Within DFT-r2SCAN, orthorhombic GdTa3O9 (Pnma) is found to have a crystallographic density Dx of 9.14 g/cm3, a ΔE vs. competing phases of 10 meV per atom and an atomization energy per atom of 7.40 eV/atom. Within DFT-r2SCAN, tetragonal Sc3TaRu4 (I4/mmm) is found to have a crystallographic density Dx of 9.31 g/cm3, a ΔE vs. competing phases of -2 meV per atom, an atomization energy per atom of 6.31 eV/atom and a total density of states (TDOS) at EF of 0.42 per eV per atom. orthorhombic CaMg14FeO16 (Pmmm) was studied in r2SCAN+U+rVV10, where its crystallographic density Dx equals 3.73 g/cm3 and its ΔE vs. competing phases equals 42 meV per atom. Within DFT-r2SCAN, anti-Th3P4-type Nd4Bi3 is found to have a crystallographic density Dx of 8.78 g/cm3, a ΔE vs. competing phases of 30 meV per atom and a total density of states (TDOS) at EF of 0.70 per eV per atom. Within DFT-r2SCAN, tetragonal ZnBe3O4 (I-42m) is found to have a crystallographic density Dx of 4.10 g/cm3, a ΔE vs. competing phases of 83 meV per atom and an atomization energy per atom of 5.59 eV/atom. orthorhombic CuHf23N12 (Pmm2) was studied in DFT-r2SCAN, where its crystallographic density Dx equals 13.12 g/cm3, its ΔE vs. competing phases equals 120 meV per atom, its atomization energy per atom equals 7.02 eV/atom and its total density of states (TDOS) at EF equals 0.38 per eV per atom. Within DFT-r2SCAN, triclinic In3AsSe6 (P-1) is found to have a crystallographic density Dx of 5.24 g/cm3, a ΔE vs. competing phases of 38 meV per atom and an atomization energy per atom of 3.04 eV/atom. rhombohedral Y3InO6 (R-3) was studied in DFT-r2SCAN, where its crystallographic density Dx equals 5.48 g/cm3, its ΔE vs. competing phases equals 9 meV per atom and its atomization energy per atom equals 6.54 eV/atom. trigonal strontium perrhenate (P-3m1) was studied in DFT-r2SCAN, where its crystallographic density Dx equals 5.07 g/cm3, its ΔE vs. competing phases equals 26 meV per atom and its atomization energy per atom equals 5.77 eV/atom. In the lab, SrRe2O8 (phase not stated) shows a density of 4.95 g/cm³. LiNbO3-type ZnSnO3 (R3c) was studied in r2SCAN+rVV10, where its crystallographic density Dx equals 6.90 g/cm3, its ΔE vs. competing phases equals 22 meV per atom and its atomization energy per atom equals 4.52 eV/atom. Pd4GeSi (Pnma) was studied in DFT-r2SCAN, where its crystallographic density Dx equals 9.96 g/cm3, its ΔE vs. competing phases equals 2 meV per atom, its atomization energy per atom equals 4.78 eV/atom and its total density of states (TDOS) at EF equals 0.21 per eV per atom. antiperovskite Ti3TlN was studied in DFT-r2SCAN, where its crystallographic density Dx equals 8.07 g/cm3, its ΔE vs. competing phases equals 37 meV per atom, its atomization energy per atom equals 5.05 eV/atom and its total density of states (TDOS) at EF equals 0.43 per eV per atom.